Computed values

At the HSE06 level, Ni3Pd2Al [C2/m] (on the lattice of Ni3Cu2Al) shows a N(E) within ~0.2 eV of EF of 0.453 states/eV per atom.
According to LAK, VNbO4 [Cmmm] has a N(E) within ~0.2 eV of EF of 0.239 states/eV per atom, a spin polarization near the Fermi level of 97.08 % and a maximum local spin moment of 1.769 Bohr magnetons.
According to LDA, YNi2C2 [Fddd] has a N(E) within ~0.2 eV of EF of 0.481 states/eV per atom.
At the LDA (VWN) level, SrAuAs [P-6m2] (+2.4% biaxial strain in the (0001) plane, other dimensions held) shows a N(E) within ~0.2 eV of EF of 0.206 states/eV per atom and an avg. Fermi velocity vF of 3.660 10⁵ m/s.
At the r²SCAN+rVV10 level, PtAuSe2 [P2/m] shows a N(E) within ~0.2 eV of EF of 0.243 states/eV per atom.
At the BLYP level, LaCrC2 [Amm2] (at 2 GPa) shows a N(E) within ~0.2 eV of EF of 0.368 states/eV per atom, an avg. Fermi velocity vF of 2.564 10⁵ m/s, a spin polarization near the Fermi level of 9.15 % and a maximum local spin moment of 1.419 Bohr magnetons.
According to vdW-DF3-opt2, Al3Te2Se2 [C2/m] (+0.75% biaxial strain in the (100) plane) has a N(E) within ~0.2 eV of EF of 0.229 states/eV per atom.
According to rSCAN, Mn2CoAl3 [P4/mmm] (+1.5% biaxial strain in the (001) plane) has a N(E) within ~0.2 eV of EF of 0.366 states/eV per atom, a spin polarization near the Fermi level of -32.57 % and a maximum local spin moment of 2.637 Bohr magnetons.